| Formula | Symmetry | Theory | Volume [Å³/atom] |
|---|---|---|---|
| Mg2IrSi2 | P4/mbm | HSE06 | 16.0 |
| orthorhombic BeCdSeTe | No. 25 | HISS | 25.1 |
| tetragonal Ta₅W₃ | No. 123 | HSE12 | 17.1 |
| tetragonal MgK₂ZnH₂F₄ | No. 139 | PBEsol | 13.1 |